Calculated properties

r²SCAN run on BP [F4̄3m, cubic], Frank partial of vacancy type, Burgers vector 1/3⟨111⟩, line along ⟨110⟩, fault plane (111), core structure: 5/7 ring, with every atom fourfold, dipole array with cores 13 Å apart (remark: not checked against measurements; the cell has little or no gap, so it may not be converged) finished: mean core energy of the B and P cores for a core radius of one Burgers vector = 1.750 eV/Å, average line energy of the B- and P-terminated dislocation cores, sum of core, elastic strain and fault terms = 2.281 eV/Å
r²SCAN run on AsB [F4̄3m, cubic], 90° Shockley partial, Burgers vector 1/6⟨112⟩, line along ⟨110⟩, glide plane (111), core structure: glide set, with the single-period reconstruction, dipole array with cores 16 Å apart (remark: not checked against measurements; the cell has little or no gap, so it may not be converged) finished: mean core energy of the As and B cores for a core radius of one Burgers vector = 0.302 eV/Å, average line energy of the As- and B-terminated dislocation cores, sum of core, elastic strain and fault terms = 0.952 eV/Å
RPBE run on Fe [Im3̄m, cubic], 1/2⟨111⟩ edge dislocation, b = 1/2⟨111⟩, line direction ⟨112⟩, slip plane (110), periodic dislocation dipole, core separation 22 Å (remark: not checked against measurements) finished: E_core (rc = b) = 0.323 eV/Å, E/L (core + elastic) = 0.974 eV/Å, elastic energy prefactor Kb²/(4π) of the dislocation line = 0.332 eV/Å, excess volume per unit length of dislocation line = 5.1 Å³/Å
r²SCAN run on AlP [F-43m], perfect screw dislocation, Burgers vector 1/2⟨110⟩, line along ⟨110⟩, core structure: glide set, reconstructed with a double period, dipole array with cores 19 Å apart (remark: not checked against measurements) finished: E_core (rc = b) = 0.525 eV/Å, E/L (core + elastic) = 0.918 eV/Å, elastic energy prefactor Kb²/(4π) of the dislocation line = 0.360 eV/Å, excess volume per unit length of dislocation line = 1.6 Å³/Å
r²SCAN run on SeZn [F4̄3m, cubic], Frank partial of interstitial type, b = 1/3⟨111⟩, line direction ⟨110⟩, stacking fault on (111), lowest-energy core structure found, dislocation dipole array with core separation 20 Å (remark: not checked against measurements) finished: mean core energy of the Se and Zn cores for a core radius of one Burgers vector = 0.764 eV/Å, average line energy of the Se- and Zn-terminated dislocation cores, sum of core, elastic strain and fault terms = 0.911 eV/Å, elastic energy prefactor Kb²/(4π) of the dislocation line = 0.240 eV/Å, average excess volume per unit length of the Se-core and Zn-core dislocations = 0.9 Å³/Å
r²SCAN run on CdTe [F-43m], Lomer edge dislocation, Burgers vector 1/2⟨110⟩, line along ⟨110⟩, glide plane (001), lowest core structure found, dipole array with cores 23 Å apart (remark: not checked against measurements; the cell has little or no gap, so it may not be converged; depends a little on where the elastic correction puts the line; the crystal between the cell's cores is strongly sheared) finished: mean core energy of the Cd and Te cores for a core radius of one Burgers vector = 0.288 eV/Å
GGA-PBEsol run on Al [Fm3̄m, cubic], 1/2⟨110⟩ edge dislocation, b = 1/2⟨110⟩, line direction ⟨112⟩, slip plane (111), periodic dislocation dipole, core separation 25 Å (remark: not checked against measurements; the shear moduli aren't converged; includes a splitting whose width the cell sets) finished: E_core (rc = b) = 0.108 eV/Å
r²SCAN run on SZn [F4̄3m, cubic], Lomer edge dislocation, b = 1/2⟨110⟩, line direction ⟨110⟩, slip plane (001), lowest-energy core found, periodic dislocation dipole, core separation 19 Å (remark: not checked against measurements; depends a little on where the elastic correction puts the line; the crystal between the cell's cores is strongly sheared) finished: mean core energy of the S and Zn cores for a core radius of one Burgers vector = 0.533 eV/Å
r²SCAN run on SiC [F-43m], 90° Shockley partial, Burgers vector 1/6⟨112⟩, line along ⟨110⟩, glide plane (111), core structure: glide set, with the single-period reconstruction, dipole array with cores 15 Å apart (remark: not checked against measurements) finished: mean core energy of the C and Si cores for a core radius of one Burgers vector = 0.637 eV/Å, average line energy of the C- and Si-terminated dislocation cores, sum of core, elastic strain and fault terms = 1.420 eV/Å, elastic energy prefactor Kb²/(4π) of the dislocation line = 0.378 eV/Å, average excess volume per unit length of the C-core and Si-core dislocations = 0.4 Å³/Å
r²SCAN run on GaN [P6₃mc, hexagonal], threading screw (c-type) dislocation, b = [0001], line direction [0001], lowest-energy core found, dislocation dipole with 18 Å core separation (remark: not checked against measurements) finished: E_core (rc = b) = 2.683 eV/Å, E/L (core + elastic) = 3.593 eV/Å, elastic energy prefactor Kb²/(4π) of the dislocation line = 1.311 eV/Å, excess volume per unit length of dislocation line = -0.7 Å³/Å
r²SCAN run on AlN [P63mc], basal 30° Shockley partial, Burgers vector 1/3⟨1-100⟩, line along ⟨11-20⟩, glide plane (0001), core structure: Al core: glide set, with its core atoms paired along the line; N core: glide set, unreconstructed, dipole array with cores 14 Å apart (remark: not checked against measurements; the cell has little or no gap, so it may not be converged) finished: mean core energy of the Al and N cores for a core radius of one Burgers vector = 0.523 eV/Å, average line energy of the Al- and N-terminated dislocation cores, sum of core, elastic strain and fault terms = 1.004 eV/Å
GGA-PBEsol run on Hf [P6₃/mmc, hexagonal], basal ⟨a⟩ edge dislocation, b = 1/3⟨11-20⟩, line direction ⟨1-100⟩, slip plane (0001), dislocation dipole array with core separation 27 Å (remark: not checked against measurements; includes a splitting whose width the cell sets) finished: E_core (rc = b) = 0.304 eV/Å
r²SCAN run on TeZn [F4̄3m, cubic], perfect 60° dislocation, b = 1/2⟨110⟩, line direction ⟨110⟩, slip plane (111), lowest-energy core found, periodic dislocation dipole, core separation 20 Å (remark: not checked against measurements; a split core, whose energy depends on the cell; depends a little on where the elastic correction puts the line) finished: mean core energy of the Te and Zn cores for a core radius of one Burgers vector = 0.278 eV/Å
r²SCAN run on InN [P6₃mc, hexagonal], threading mixed (a+c) dislocation, slip vector 1/3⟨11-23⟩, slip plane (11̄00), line sense [0001], minimum-energy core found, supercell with a ±b pair spaced 19 Å apart (remark: not checked against measurements; the cell has little or no gap, so it may not be converged; the lowest core is split in two, so its energy depends on the cell) finished: dislocation core energy at core radius rc = b, average of two inequivalent cores = 1.503 eV/Å, total dislocation energy per unit length, core plus elastic, averaged over two inequivalent cores = 2.464 eV/Å
r²SCAN run on AlSb [F4̄3m, cubic], perfect 60° dislocation, Burgers vector 1/2⟨110⟩, line along ⟨110⟩, glide plane (111), core structure: glide set, with a 5/7 ring and a single period, dipole array with cores 21 Å apart (remark: not checked against measurements; depends a little on where the elastic correction puts the line) finished: mean core energy of the Al and Sb cores for a core radius of one Burgers vector = 0.278 eV/Å